## an extra B atom in amorphous TiN, relaxed from the largest voids, mean over sites
PBEsol on r2SCAN geometries results
remark: the same calculation in r2SCAN missed its lab check; a learned potential made the glass; some hops don't start from their lowest state; single hops understate the barrier to diffusion
barrier of the easiest single hop: 1.00 eV
solution energy at the easiest hop's saddle (against bulk B): 1.27 eV

## an extra Na atom in amorphous Ta50Si20N30, relaxed from the largest voids, mean over sites
PBEsol on r2SCAN geometries results
remark: the same calculation in r2SCAN missed its lab check; a learned potential made the glass; some hops don't start from their lowest state; single hops understate the barrier to diffusion
barrier of the easiest single hop: 1.88 eV
solution energy at the easiest hop's saddle (against bulk Na): 3.29 eV

## Mo_i in amorphous Ru₅₀Zr₅₀, initially placed in the largest voids and relaxed, averaged over sites
RPBE on r2SCAN geometries results
remark: the same calculation in r2SCAN missed its lab check; a learned potential made the glass; some hops end in hardly any well; other atoms move most in some hops; some hops don't start from their lowest state; single hops understate the barrier to diffusion
barrier of the easiest single hop: 0.92 eV

## an extra Au atom in amorphous TiN, relaxed from the largest voids, mean over sites
PBEsol on r2SCAN geometries results
remark: the same calculation in r2SCAN missed its lab check; a learned potential made the glass; other atoms move most in some hops; some hops don't start from their lowest state; the glass settled further at some sites; single hops understate the barrier to diffusion
barrier of the easiest single hop: 2.51 eV
solution energy at the easiest hop's saddle (against bulk Au): 3.76 eV